Relaxed structures from a DFT study of Ge on Ga's site next to Li on Ga's site in GaN (P63mc)

They can include metastable forms and reference structures, such as a clean host or a free molecule. Learned potentials proposed many of the starting structures, and made any amorphous part.

A periodic cell (Ga148GeLiN150, charge +1, net moment 2 μB), relaxed in DD-r2SCAN (18.4% exact exchange):
300
Lattice="15.8551 0 0 -7.9275 13.7309 0 0 0 15.4707" pbc="T T T"
Ga 3.174 1.841 0.004
Ga -1.602 4.585 0.001
Ga 1.606 4.584 0.006
Ga 4.763 4.575 -0.001
Ga 11.09 4.588 -0.001
Ga 0 7.327 0
Ga 4.771 10 0.016
Ga 1.584 10.068 0
Ga -3.173 12.816 0
Ga -0.011 12.821 0
Ga 3.125 12.86 0.023
N 0.004 1.841 1.87
N 3.168 1.832 1.942
N 6.34 1.831 1.942
N 9.513 1.832 1.943
N 12.677 1.845 1.943
N -1.585 4.578 1.941
N 1.59 4.579 1.943
N 4.757 4.575 1.943
N 7.926 4.575 1.943
N 11.095 4.581 1.944
N -3.17 7.323 1.941
N 0.002 7.324 1.943
N 3.171 7.318 1.942
N 6.342 7.319 1.944
N 9.514 7.317 1.944
N -4.756 10.07 1.941
N -1.584 10.071 1.943
N 1.588 10.071 1.944
N 4.757 10.055 1.946
N 7.932 10.053 1.946
N -6.336 12.818 1.941
N -3.168 12.818 1.944
N -0.002 12.818 1.942
N 3.163 12.823 1.95
N 6.342 12.812 2.158
Ga 1.601 0.906 2.573
Ga 4.761 0.914 2.58
Ga 7.926 0.918 2.578
Ga 11.093 0.926 2.588
Ga 14.255 0.973 2.576
Ga 0.004 3.69 2.575
Ga 3.177 3.664 2.584
Ga 6.343 3.661 2.579
Ga 9.51 3.665 2.58
Ga 12.675 3.678 2.582
Ga -1.587 6.416 2.579
Ga 1.586 6.413 2.582
Ga 4.759 6.404 2.58
Ga 7.929 6.404 2.579
Ga 11.098 6.41 2.58
Ga 3.162 9.141 2.583
Ga 6.352 9.143 2.586
Ga 9.521 9.142 2.577
Ga -3.171 9.155 2.576
Ga -0.002 9.155 2.579
Ga -4.745 11.897 2.576
Ga -1.586 11.9 2.579
Ga 1.57 11.898 2.584
Ga 4.699 11.862 2.591
Ga 7.982 11.859 2.583
N 1.579 0.92 4.509
N 4.754 0.916 4.522
N 7.927 0.916 4.522
N 11.1 0.917 4.526
N 14.275 0.924 4.511
N 0 3.657 4.509
N 3.17 3.661 4.523
N 6.341 3.661 4.522
N 9.514 3.662 4.523
N 12.684 3.664 4.522
N -1.584 6.408 4.521
N 1.584 6.407 4.523
N 4.756 6.406 4.523
N 7.928 6.407 4.523
N 11.1 6.408 4.523
N -3.17 9.155 4.52
N 0 9.154 4.522
N 3.171 9.152 4.523
N 6.342 9.152 4.526
N 9.515 9.152 4.522
N -4.757 11.902 4.52
N -1.586 11.901 4.522
N 1.585 11.901 4.524
N 4.753 11.898 4.526
N 7.932 11.897 4.525
Ga 0.006 1.835 5.165
Ga 3.172 1.832 5.156
Ga 6.341 1.831 5.158
Ga 9.509 1.834 5.16
Ga 12.68 1.838 5.16
Ga -1.586 4.58 5.157
Ga 1.587 4.578 5.157
Ga 4.758 4.576 5.159
Ga 7.927 4.577 5.158
Ga 11.096 4.58 5.16
Ga -3.171 7.325 5.157
Ga -0.001 7.325 5.159
Ga 3.171 7.32 5.16
Ga 6.343 7.318 5.159
Ga 9.514 7.322 5.158
Ga -4.755 10.069 5.157
Ga -1.586 10.07 5.157
Ga 1.584 10.068 5.159
Ga 4.757 10.06 5.164
Ga 7.931 10.06 5.162
Ga -6.336 12.817 5.158
Ga -3.171 12.815 5.158
Ga -0.003 12.817 5.159
Ga 3.164 12.82 5.165
Ga 6.345 12.815 5.153
N -0.001 1.831 7.102
N 3.168 1.83 7.099
N 6.34 1.83 7.101
N 9.512 1.831 7.101
N 12.686 1.831 7.1
N -1.584 4.577 7.099
N 1.584 4.576 7.099
N 4.755 4.576 7.102
N 7.927 4.576 7.101
N 11.099 4.577 7.102
N -3.171 7.324 7.101
N 0 7.323 7.102
N 3.17 7.322 7.102
N 6.342 7.322 7.101
N 9.513 7.323 7.101
N -4.757 10.071 7.1
N -1.586 10.07 7.101
N 1.585 10.069 7.101
N 4.757 10.07 7.104
N 7.928 10.071 7.102
N -6.343 12.818 7.099
N -3.173 12.816 7.101
N -0.001 12.816 7.101
N 3.172 12.816 7.104
N 6.342 12.818 7.094
Ga 1.587 0.914 7.738
Ga 4.756 0.915 7.735
Ga 7.926 0.916 7.736
Ga 11.097 0.919 7.735
Ga 14.268 0.915 7.737
Ga -0.001 3.664 7.737
Ga 3.17 3.661 7.735
Ga 6.342 3.661 7.735
Ga 9.512 3.663 7.736
Ga 12.684 3.664 7.736
Ga -1.586 6.409 7.735
Ga 1.584 6.408 7.735
Ga 4.757 6.407 7.735
Ga 7.928 6.407 7.735
Ga 11.098 6.409 7.735
Ga -3.172 9.155 7.735
Ga -0.002 9.154 7.735
Ga 3.168 9.152 7.734
Ga 6.344 9.151 7.734
Ga 9.515 9.153 7.736
Ga -4.757 11.9 7.736
Ga -1.587 11.9 7.735
Ga 1.582 11.899 7.734
Ga 4.758 11.901 7.737
Ga 7.927 11.901 7.736
N 1.584 0.914 9.681
N 4.754 0.916 9.681
N 7.927 0.916 9.68
N 11.099 0.919 9.678
N 14.268 0.915 9.681
N -0.001 3.663 9.681
N 3.169 3.66 9.682
N 6.341 3.661 9.68
N 9.513 3.662 9.679
N 12.685 3.662 9.682
N -1.586 6.407 9.681
N 1.584 6.406 9.681
N 4.756 6.407 9.679
N 7.928 6.407 9.678
N 11.098 6.409 9.679
N -3.172 9.155 9.68
N -0.001 9.154 9.679
N 3.168 9.152 9.678
N 6.344 9.152 9.676
N 9.512 9.155 9.679
N -4.761 11.901 9.681
N -1.588 11.901 9.679
N 1.583 11.9 9.678
N 4.759 11.902 9.684
N 7.925 11.902 9.681
Ga -0.001 1.831 10.305
Ga 3.17 1.83 10.313
Ga 6.341 1.831 10.312
Ga 9.511 1.833 10.312
Ga 12.684 1.832 10.315
Ga -1.587 4.579 10.314
Ga 1.585 4.577 10.312
Ga 4.757 4.576 10.311
Ga 7.927 4.577 10.311
Ga 11.097 4.579 10.311
Ga -3.173 7.325 10.312
Ga -0.001 7.324 10.311
Ga 3.171 7.321 10.31
Ga 6.343 7.321 10.311
Ga 9.512 7.324 10.312
Ga -4.759 10.07 10.315
Ga -1.588 10.07 10.312
Ga 1.584 10.069 10.31
Ga 4.758 10.062 10.299
Ga 7.928 10.069 10.315
Ga -6.345 12.814 10.318
Ga -3.174 12.815 10.312
Ga -0.003 12.816 10.311
Ga 3.166 12.819 10.3
Ga 6.346 12.818 10.32
N 4.757 10.06 12.246
N 3.164 12.821 12.248
N 0 1.834 12.251
N 3.165 1.829 12.266
N 6.339 1.83 12.259
N 9.513 1.831 12.259
N 12.685 1.832 12.263
N -1.582 4.576 12.266
N 1.583 4.575 12.264
N 4.755 4.575 12.257
N 7.926 4.575 12.256
N 11.098 4.579 12.256
N -3.171 7.324 12.258
N 0 7.325 12.257
N 3.17 7.32 12.257
N 6.341 7.319 12.256
N 9.512 7.323 12.256
N -4.759 10.072 12.26
N -1.586 10.07 12.257
N 1.586 10.07 12.258
N 7.925 10.068 12.254
N -6.348 12.821 12.265
N -3.174 12.816 12.258
N -0.002 12.816 12.257
N 6.343 12.825 12.278
Ga 4.756 11.897 12.822
Ga 1.577 0.916 12.872
Ga 4.756 0.913 12.888
Ga 7.926 0.916 12.888
Ga 11.098 0.92 12.884
Ga 14.273 0.929 12.907
Ga 0 3.658 12.873
Ga 3.173 3.662 12.888
Ga 6.343 3.661 12.888
Ga 9.512 3.664 12.888
Ga 12.679 3.666 12.892
Ga -1.586 6.413 12.888
Ga 1.584 6.41 12.886
Ga 4.758 6.406 12.888
Ga 7.929 6.406 12.888
Ga 11.097 6.41 12.889
Ga 6.348 9.149 12.886
Ga -3.174 9.156 12.89
Ga -0.002 9.156 12.888
Ga 3.17 9.151 12.882
Ga 9.51 9.154 12.894
Ga -4.761 11.902 12.894
Ga -1.589 11.9 12.888
Ga 1.582 11.901 12.882
Ga 7.928 11.89 12.934
N 4.741 0.917 14.836
N 7.928 0.918 14.836
N 11.112 0.929 14.836
N 14.313 1.035 14.846
N 3.172 3.661 14.836
N 6.342 3.659 14.834
N 9.513 3.664 14.834
N 12.675 3.683 14.836
N -1.578 6.403 14.835
N 1.579 6.4 14.834
N 4.756 6.403 14.835
N 7.931 6.401 14.834
N 11.101 6.41 14.834
N 3.165 9.144 14.833
N 6.349 9.138 14.834
N 9.52 9.138 14.837
N -3.169 9.157 14.835
N 0.002 9.156 14.835
N 4.573 11.791 14.767
N -4.756 11.916 14.839
N -1.586 11.902 14.834
N 1.584 11.901 14.833
N 7.957 11.859 14.838
N 1.523 0.953 14.858
N 0.014 3.619 14.859
Li 6.413 12.88 15.322
Ge -0.021 1.835 15.452
Ga 6.338 1.832 15.468
Ga 9.511 1.842 15.469
Ga 12.693 1.856 15.468
Ga 7.927 4.575 15.469
Ga -3.172 7.326 15.467
Ga 3.171 7.309 15.469
Ga 6.35 7.31 15.469
Ga 9.515 7.32 15.468
Ga -4.762 10.072 15.463
Ga -1.587 10.071 15.469
Ga 7.935 10.078 15.461
Ga -6.38 12.785 15.465

A periodic cell (Ga148GeLiN150, net moment 1 μB), relaxed in DD-r2SCAN (18.4% exact exchange):
300
Lattice="15.8551 0 0 -7.9275 13.7309 0 0 0 15.4707" pbc="T T T"
Ge -0.001 1.818 0.028
Ga 3.179 1.847 0.009
Ga 6.34 1.831 0
Ga 9.514 1.831 0
Ga 12.675 1.847 0.009
Ga 4.756 4.576 0.007
Ga 7.927 4.575 0.001
Ga 11.097 4.576 0.007
Ga -3.164 7.317 0.007
Ga -0.001 7.317 0.007
Ga 3.163 7.317 0.007
Ga 6.339 7.321 0.001
Ga 9.515 7.321 0.001
Ga -4.755 10.068 0
Ga -1.585 10.067 0.002
Ga 1.583 10.067 0.002
Ga 4.754 10.068 0
Ga 7.927 10.063 0.002
Ga -6.347 12.803 0.012
Ga -3.17 12.814 0.003
Ga -0.001 12.814 0
Ga 3.169 12.814 0.003
Ga 6.346 12.803 0.012
Ga -1.603 4.577 0.058
Ga 1.602 4.577 0.058
N -0.001 1.729 1.848
N 3.175 1.828 1.942
N 6.343 1.828 1.943
N 9.511 1.828 1.943
N 12.678 1.828 1.942
N -1.65 4.609 1.944
N 1.649 4.609 1.944
N 4.776 4.574 1.946
N 7.927 4.576 1.943
N 11.078 4.574 1.946
N -3.177 7.339 1.946
N -0.001 7.329 1.946
N 3.176 7.339 1.946
N 6.342 7.324 1.944
N 9.512 7.324 1.944
N -4.757 10.071 1.943
N -1.585 10.073 1.945
N 1.584 10.073 1.945
N 4.756 10.071 1.943
N 7.927 10.069 1.944
N -6.332 12.802 1.945
N -3.169 12.815 1.945
N -0.001 12.815 1.943
N 3.167 12.815 1.945
N 6.331 12.802 1.945
Li -0.001 3.664 2.364
Ga 1.581 0.92 2.555
Ga 4.756 0.916 2.577
Ga 7.927 0.914 2.577
Ga 11.098 0.916 2.577
Ga 14.273 0.92 2.554
Ga 3.154 3.678 2.568
Ga 6.345 3.661 2.577
Ga 9.509 3.661 2.577
Ga 12.699 3.678 2.568
Ga -1.584 6.383 2.564
Ga 1.583 6.383 2.564
Ga 4.75 6.405 2.572
Ga 7.927 6.407 2.575
Ga 11.104 6.405 2.572
Ga -0.001 9.148 2.577
Ga -3.171 9.155 2.576
Ga 3.169 9.155 2.576
Ga 6.34 9.153 2.576
Ga 9.514 9.153 2.576
Ga -4.751 11.896 2.578
Ga -1.584 11.899 2.578
Ga 1.583 11.899 2.578
Ga 4.75 11.896 2.578
Ga 7.927 11.9 2.576
N 1.585 0.914 4.504
N 4.755 0.915 4.523
N 7.927 0.915 4.523
N 11.098 0.915 4.523
N 14.269 0.914 4.504
N 3.184 3.66 4.524
N 6.347 3.659 4.524
N 9.507 3.659 4.524
N 12.669 3.66 4.524
N -1.591 6.423 4.523
N 1.589 6.423 4.523
N 4.757 6.409 4.522
N 7.927 6.408 4.522
N 11.097 6.409 4.522
N -3.173 9.162 4.523
N -0.001 9.158 4.524
N 3.172 9.162 4.523
N 6.341 9.156 4.522
N 9.512 9.156 4.522
N -4.754 11.901 4.523
N -1.586 11.902 4.524
N 1.584 11.902 4.524
N 4.753 11.901 4.523
N 7.927 11.901 4.521
N -0.001 3.666 4.764
Ga 3.171 1.834 5.149
Ga 12.683 1.834 5.149
Ga -6.339 12.811 5.148
Ga 6.338 12.811 5.148
Ga -0.001 1.773 5.161
Ga 6.342 1.831 5.156
Ga 9.512 1.831 5.156
Ga -1.643 4.614 5.153
Ga 1.642 4.614 5.153
Ga 4.767 4.578 5.153
Ga 7.927 4.578 5.156
Ga 11.087 4.578 5.153
Ga -3.176 7.333 5.152
Ga -0.001 7.326 5.153
Ga 3.175 7.333 5.152
Ga 6.342 7.324 5.153
Ga 9.512 7.324 5.153
Ga -4.758 10.07 5.156
Ga -1.586 10.071 5.155
Ga 1.584 10.071 5.155
Ga 4.756 10.07 5.156
Ga 7.927 10.069 5.154
Ga -3.17 12.816 5.156
Ga -0.001 12.816 5.156
Ga 3.168 12.816 5.156
N -0.001 1.825 7.105
N 3.169 1.83 7.098
N 6.342 1.831 7.102
N 9.512 1.831 7.102
N 12.684 1.83 7.098
N -1.593 4.582 7.104
N 1.592 4.582 7.104
N 4.758 4.578 7.101
N 7.927 4.578 7.102
N 11.096 4.578 7.101
N -3.174 7.326 7.1
N -0.001 7.325 7.102
N 3.172 7.326 7.1
N 6.342 7.325 7.1
N 9.512 7.325 7.1
N -4.758 10.071 7.102
N -1.587 10.071 7.102
N 1.585 10.071 7.102
N 4.757 10.071 7.102
N 7.927 10.071 7.101
N -6.342 12.817 7.096
N -3.172 12.816 7.102
N -0.001 12.816 7.102
N 3.17 12.816 7.102
N 6.341 12.817 7.096
Ga 1.591 0.912 7.736
Ga 4.757 0.916 7.733
Ga 7.927 0.915 7.735
Ga 11.097 0.916 7.733
Ga 14.262 0.912 7.736
Ga -0.001 3.667 7.726
Ga 3.176 3.66 7.735
Ga 6.343 3.662 7.734
Ga 9.511 3.662 7.734
Ga 12.678 3.66 7.735
Ga -1.587 6.416 7.736
Ga 1.586 6.416 7.736
Ga 4.757 6.409 7.733
Ga 7.927 6.409 7.734
Ga 11.097 6.409 7.733
Ga -3.172 9.156 7.734
Ga -0.001 9.156 7.734
Ga 3.171 9.156 7.734
Ga 6.342 9.154 7.734
Ga 9.512 9.154 7.734
Ga -4.757 11.9 7.733
Ga -1.586 11.9 7.734
Ga 1.584 11.9 7.734
Ga 4.756 11.9 7.733
Ga 7.927 11.901 7.731
N 1.586 0.915 9.68
N 4.755 0.916 9.679
N 7.927 0.915 9.68
N 11.098 0.916 9.679
N 14.268 0.915 9.68
N -0.001 3.662 9.672
N 3.17 3.661 9.681
N 6.341 3.661 9.68
N 9.512 3.661 9.68
N 12.684 3.661 9.681
N -1.586 6.407 9.681
N 1.585 6.407 9.681
N 4.756 6.408 9.679
N 7.927 6.408 9.679
N 11.098 6.408 9.679
N -3.172 9.154 9.68
N -0.001 9.154 9.679
N 3.17 9.154 9.68
N 6.341 9.154 9.68
N 9.512 9.154 9.68
N -4.758 11.901 9.68
N -1.586 11.9 9.68
N 1.585 11.9 9.68
N 4.757 11.901 9.68
N 7.927 11.901 9.679
Ga -0.001 1.834 10.301
Ga 3.172 1.831 10.313
Ga 6.342 1.831 10.313
Ga 9.512 1.831 10.313
Ga 12.681 1.831 10.313
Ga -1.585 4.577 10.313
Ga 1.584 4.577 10.313
Ga 4.757 4.578 10.313
Ga 7.927 4.578 10.313
Ga 11.097 4.578 10.313
Ga -3.172 7.323 10.314
Ga -0.001 7.324 10.314
Ga 3.171 7.323 10.314
Ga 6.341 7.323 10.313
Ga 9.512 7.323 10.313
Ga -4.757 10.068 10.313
Ga -1.586 10.069 10.313
Ga 1.584 10.069 10.313
Ga 4.755 10.068 10.313
Ga 7.927 10.068 10.312
Ga -6.342 12.814 10.312
Ga -3.171 12.815 10.312
Ga -0.001 12.815 10.313
Ga 3.169 12.815 10.312
Ga 6.341 12.814 10.312
N -0.001 1.831 12.248
N 3.167 1.829 12.261
N 6.34 1.83 12.258
N 9.514 1.83 12.258
N 12.687 1.829 12.261
N -1.58 4.571 12.262
N 1.579 4.571 12.262
N 4.754 4.576 12.256
N 7.927 4.576 12.257
N 11.099 4.576 12.256
N -3.17 7.32 12.258
N -0.001 7.322 12.255
N 3.169 7.32 12.258
N 6.341 7.322 12.258
N 9.513 7.322 12.258
N -4.757 10.07 12.258
N -1.586 10.068 12.257
N 1.584 10.068 12.257
N 4.756 10.07 12.258
N 7.927 10.07 12.258
N -6.343 12.818 12.262
N -3.172 12.815 12.257
N -0.001 12.815 12.258
N 3.17 12.815 12.257
N 6.342 12.818 12.262
Ga 1.581 0.919 12.872
Ga 4.757 0.914 12.89
Ga 7.927 0.915 12.891
Ga 11.097 0.914 12.89
Ga 14.273 0.919 12.872
Ga -0.001 3.655 12.893
Ga 3.17 3.664 12.894
Ga 6.341 3.662 12.892
Ga 9.513 3.662 12.892
Ga 12.684 3.664 12.894
Ga -1.584 6.405 12.896
Ga 1.582 6.405 12.896
Ga 4.754 6.407 12.895
Ga 7.927 6.407 12.893
Ga 11.099 6.407 12.895
Ga -3.17 9.151 12.893
Ga -0.001 9.151 12.893
Ga 3.169 9.151 12.893
Ga 6.341 9.152 12.892
Ga 9.513 9.152 12.892
Ga -4.755 11.899 12.89
Ga -1.585 11.898 12.891
Ga 1.584 11.898 12.891
Ga 4.753 11.899 12.89
Ga 7.927 11.897 12.892
N 1.534 0.943 14.843
N 4.744 0.913 14.835
N 7.927 0.914 14.835
N 11.11 0.913 14.835
N 14.32 0.943 14.843
N 3.171 3.658 14.83
N 6.341 3.659 14.834
N 9.513 3.659 14.834
N 12.682 3.658 14.83
N -1.578 6.395 14.832
N 1.576 6.395 14.832
N 4.753 6.406 14.837
N 7.927 6.407 14.837
N 11.101 6.406 14.837
N -3.171 9.153 14.835
N -0.001 9.151 14.836
N 3.169 9.153 14.835
N 6.341 9.155 14.836
N 9.513 9.155 14.836
N -4.762 11.91 14.835
N -1.587 11.9 14.836
N 1.586 11.9 14.836
N 4.761 11.91 14.835
N 7.927 11.901 14.836
N -0.001 3.586 14.864

A periodic cell (Ga148GeLiN150, charge -1), relaxed in DD-r2SCAN (18.4% exact exchange):
300
Lattice="15.8551 0 0 -7.9275 13.7309 0 0 0 15.4707" pbc="T T T"
Ge -0.001 1.827 0.031
Ga 3.175 1.85 0.009
Ga 6.339 1.832 0.002
Ga 9.515 1.832 0.002
Ga 12.678 1.85 0.009
Ga 4.751 4.575 0.01
Ga 7.927 4.575 0.003
Ga 11.103 4.575 0.01
Ga -3.16 7.315 0.009
Ga -0.001 7.315 0.007
Ga 3.159 7.315 0.009
Ga 6.337 7.321 0.004
Ga 9.516 7.321 0.004
Ga -4.755 10.07 0.003
Ga -1.585 10.066 0.003
Ga 1.583 10.066 0.003
Ga 4.754 10.07 0.003
Ga 7.927 10.066 0.004
Ga -6.348 12.81 0.016
Ga -3.171 12.816 0.005
Ga -0.001 12.815 0.002
Ga 3.17 12.816 0.005
Ga 6.347 12.81 0.016
Ga -1.597 4.576 0.054
Ga 1.596 4.576 0.054
N -0.001 1.725 1.837
N 3.174 1.83 1.94
N 6.343 1.828 1.944
N 9.511 1.828 1.944
N 12.679 1.83 1.94
N -1.659 4.616 1.919
N 1.658 4.616 1.919
N 4.776 4.573 1.946
N 7.927 4.576 1.945
N 11.078 4.573 1.946
N -3.176 7.341 1.946
N -0.001 7.329 1.943
N 3.175 7.341 1.946
N 6.342 7.325 1.945
N 9.512 7.325 1.945
N -4.757 10.073 1.944
N -1.585 10.074 1.946
N 1.584 10.074 1.946
N 4.755 10.073 1.944
N 7.927 10.07 1.946
N -6.332 12.806 1.947
N -3.169 12.816 1.946
N -0.001 12.816 1.945
N 3.167 12.816 1.946
N 6.331 12.806 1.947
Ga 1.573 0.933 2.565
Ga 4.751 0.92 2.579
Ga 7.927 0.915 2.579
Ga 11.103 0.92 2.579
Ga 14.281 0.933 2.565
Li -0.001 3.682 2.575
Ga 3.14 3.683 2.573
Ga 6.342 3.662 2.58
Ga 9.512 3.662 2.58
Ga 12.714 3.683 2.573
Ga -1.58 6.372 2.57
Ga 1.579 6.372 2.57
Ga 4.746 6.404 2.572
Ga 7.927 6.407 2.577
Ga 11.108 6.404 2.572
Ga -0.001 9.144 2.578
Ga -3.17 9.153 2.579
Ga 3.169 9.153 2.579
Ga 6.339 9.154 2.578
Ga 9.514 9.154 2.578
Ga -4.754 11.899 2.582
Ga -1.585 11.9 2.58
Ga 1.584 11.9 2.58
Ga 4.753 11.899 2.582
Ga 7.927 11.906 2.578
N 1.581 0.915 4.509
N 4.755 0.915 4.524
N 7.927 0.915 4.524
N 11.098 0.915 4.524
N 14.273 0.915 4.509
N 3.178 3.662 4.525
N 6.344 3.661 4.526
N 9.509 3.661 4.526
N 12.676 3.662 4.525
N -1.589 6.414 4.524
N 1.588 6.414 4.524
N 4.757 6.409 4.522
N 7.927 6.409 4.523
N 11.097 6.409 4.522
N -3.173 9.158 4.526
N -0.001 9.157 4.525
N 3.172 9.158 4.526
N 6.342 9.155 4.524
N 9.512 9.155 4.524
N -4.757 11.901 4.526
N -1.586 11.902 4.525
N 1.585 11.902 4.525
N 4.756 11.901 4.526
N 7.927 11.9 4.522
N -0.001 3.658 4.601
Ga 3.161 1.839 5.145
Ga 12.693 1.839 5.145
Ga -0.001 1.87 5.139
Ga -1.555 4.561 5.127
Ga 1.554 4.561 5.127
Ga -3.165 7.318 5.15
Ga -0.001 7.314 5.147
Ga 3.164 7.318 5.15
Ga -6.345 12.826 5.148
Ga 6.343 12.826 5.148
Ga 6.339 1.832 5.155
Ga 9.515 1.832 5.155
Ga 4.749 4.575 5.151
Ga 7.927 4.577 5.156
Ga 11.105 4.575 5.151
Ga 6.339 7.322 5.153
Ga 9.515 7.322 5.153
Ga -4.756 10.07 5.157
Ga -1.585 10.067 5.155
Ga 1.584 10.067 5.155
Ga 4.755 10.07 5.157
Ga 7.927 10.071 5.155
Ga -3.173 12.818 5.156
Ga -0.001 12.816 5.156
Ga 3.171 12.818 5.156
N -0.001 1.815 7.112
N 3.17 1.829 7.098
N 6.342 1.83 7.102
N 9.512 1.83 7.102
N 12.684 1.829 7.098
N -1.599 4.585 7.108
N 1.598 4.585 7.108
N 4.76 4.578 7.102
N 7.927 4.578 7.103
N 11.094 4.578 7.102
N -3.175 7.327 7.101
N -0.001 7.325 7.101
N 3.173 7.327 7.101
N 6.342 7.325 7.101
N 9.511 7.325 7.101
N -4.758 10.07 7.103
N -1.586 10.071 7.102
N 1.585 10.071 7.102
N 4.757 10.07 7.103
N 7.927 10.07 7.102
N -6.341 12.814 7.098
N -3.171 12.816 7.103
N -0.001 12.816 7.103
N 3.17 12.816 7.103
N 6.34 12.814 7.098
Ga 1.583 0.916 7.729
Ga 4.753 0.918 7.73
Ga 7.927 0.916 7.734
Ga 11.101 0.918 7.73
Ga 14.271 0.916 7.729
Ga -0.001 3.665 7.696
Ga 3.167 3.665 7.727
Ga 6.341 3.663 7.732
Ga 9.513 3.663 7.732
Ga 12.687 3.665 7.727
Ga -1.587 6.405 7.727
Ga 1.586 6.405 7.727
Ga 4.754 6.408 7.73
Ga 7.927 6.409 7.733
Ga 11.099 6.408 7.73
Ga -3.172 9.153 7.732
Ga -0.001 9.151 7.73
Ga 3.17 9.153 7.732
Ga 6.341 9.154 7.733
Ga 9.512 9.154 7.733
Ga -4.758 11.901 7.732
Ga -1.586 11.9 7.733
Ga 1.585 11.9 7.733
Ga 4.757 11.901 7.732
Ga 7.927 11.903 7.729
N 1.589 0.912 9.68
N 4.757 0.915 9.679
N 7.927 0.915 9.681
N 11.097 0.915 9.679
N 14.265 0.912 9.68
N -0.001 3.662 9.664
N 3.173 3.66 9.68
N 6.342 3.661 9.679
N 9.511 3.661 9.679
N 12.681 3.66 9.68
N -1.587 6.41 9.679
N 1.586 6.41 9.679
N 4.757 6.409 9.678
N 7.927 6.408 9.68
N 11.097 6.409 9.678
N -3.172 9.155 9.68
N -0.001 9.156 9.677
N 3.171 9.155 9.68
N 6.342 9.154 9.681
N 9.512 9.154 9.681
N -4.758 11.9 9.68
N -1.586 11.901 9.68
N 1.585 11.901 9.68
N 4.756 11.9 9.68
N 7.927 11.9 9.68
Ga -0.001 1.836 10.289
Ga 3.171 1.832 10.308
Ga 6.341 1.832 10.312
Ga 9.513 1.832 10.312
Ga 12.682 1.832 10.308
Ga -1.582 4.576 10.301
Ga 1.581 4.576 10.301
Ga 4.755 4.578 10.31
Ga 7.927 4.577 10.312
Ga 11.099 4.578 10.31
Ga -3.17 7.322 10.311
Ga -0.001 7.323 10.307
Ga 3.169 7.322 10.311
Ga 6.34 7.322 10.313
Ga 9.513 7.322 10.313
Ga -4.756 10.069 10.313
Ga -1.586 10.068 10.312
Ga 1.584 10.068 10.312
Ga 4.755 10.069 10.313
Ga 7.927 10.069 10.312
Ga -6.342 12.816 10.311
Ga -3.171 12.816 10.311
Ga -0.001 12.815 10.313
Ga 3.17 12.816 10.311
Ga 6.341 12.816 10.311
N -0.001 1.83 12.24
N -0.001 7.324 12.25
N 3.168 1.828 12.257
N 6.34 1.83 12.258
N 9.513 1.83 12.258
N 12.685 1.828 12.257
N -1.581 4.572 12.253
N 1.58 4.572 12.253
N 4.756 4.578 12.254
N 7.927 4.577 12.258
N 11.098 4.578 12.254
N -3.172 7.322 12.255
N 3.17 7.322 12.255
N 6.341 7.323 12.259
N 9.513 7.323 12.259
N -4.757 10.07 12.259
N -1.586 10.069 12.257
N 1.585 10.069 12.257
N 4.756 10.07 12.259
N 7.927 10.07 12.259
N -6.343 12.818 12.262
N -3.171 12.815 12.257
N -0.001 12.816 12.258
N 3.17 12.815 12.257
N 6.342 12.818 12.262
Ga 1.579 0.921 12.869
Ga 4.755 0.915 12.891
Ga 7.927 0.916 12.892
Ga 11.099 0.915 12.891
Ga 14.274 0.921 12.869
Ga -0.001 3.655 12.883
Ga 3.169 3.665 12.889
Ga 6.34 3.663 12.893
Ga 9.514 3.663 12.893
Ga 12.685 3.665 12.889
Ga -1.583 6.405 12.889
Ga 1.581 6.405 12.889
Ga 4.753 6.407 12.895
Ga 7.927 6.407 12.894
Ga 11.101 6.407 12.895
Ga -3.17 9.151 12.893
Ga -0.001 9.15 12.893
Ga 3.169 9.151 12.893
Ga 6.34 9.153 12.893
Ga 9.513 9.153 12.893
Ga -4.756 11.9 12.891
Ga -1.586 11.898 12.892
Ga 1.585 11.898 12.892
Ga 4.754 11.9 12.891
Ga 7.927 11.899 12.893
N 1.534 0.945 14.838
N 4.744 0.914 14.835
N 7.927 0.915 14.836
N 11.11 0.914 14.835
N 14.32 0.945 14.838
N -0.001 3.587 14.846
N 3.172 3.658 14.821
N 6.341 3.661 14.835
N 9.513 3.661 14.835
N 12.681 3.658 14.821
N -1.577 6.398 14.822
N 1.576 6.398 14.822
N 4.752 6.407 14.837
N 7.927 6.408 14.838
N 11.101 6.407 14.837
N -3.171 9.154 14.835
N -0.001 9.153 14.835
N 3.17 9.154 14.835
N 6.341 9.156 14.837
N 9.513 9.156 14.837
N -4.764 11.911 14.836
N -1.588 11.901 14.836
N 1.586 11.901 14.836
N 4.762 11.911 14.836
N 7.927 11.903 14.837
